First-principles data

Crystal, Space group, Method, Cell volume per atom [A^3/atom]
AgAuBeS4Si, I-4, PBEsol, 18